With DD-r2SCAN, we obtain for a pair made of substitutional Ge and the H interstitial in Si (net spin 1 μB at charge 0 and 0 μB at charge -1, in a metastable form at charge 0) (remark: one charge is never the lowest (negative U); such values missed their lab check) a relaxation energy (charge 0, from the geometry of charge -1) of 0.13 eV, a Huang Rhys factor (charge 0, from the geometry of charge -1) of 6.9, an effective phonon energy (charge 0, along the 0/-1 configuration coordinate) of 19 meV, a relaxation energy (charge -1, from the geometry of charge 0) of 0.15 eV, a Huang Rhys factor (charge -1, from the geometry of charge 0) of 7.6 and an effective phonon energy (charge -1, along the 0/-1 configuration coordinate) of 19 meV.